Task: estimate the transition-state theory on RPBE//r2SCAN+rVV10 result for the etch step (*Si)SiF3 + HF(g) + H2O(g) → *SiH + H2O(g) + SiF4(g) (HF breaking the last Si-Si back bond, with H2O as the proton's relay; once the site has reacted with 2 HF) on Si(111) covered by 1 ML H (one per top Si atom) (1.15 nm² surface cell) (remark: r2SCAN+rVV10 missed its lab check on barriers; a lower path may exist).
Answer: base-10 logarithm of the forward rate constant in s⁻¹ at 25 °C, with the adsorbed state as the initial state -4.9